DFT results

Crystal; Case; Functional; Remark; Energy relative to bulk rutile (P42/mnm) and isolated H2O at 0 K [meV per cation]
freestanding rutile-type TiO2 (P42/mnm) nanosheet with (101) faces and a thickness of 6 cation layers; (2×1) cell, 3 H2O(ads)/50 Å² on each side; r2SCAN on r2SCAN+rVV10 geometries; "not checked against measurements; these methods wrongly put other TiO2 phases below rutile"; -7.1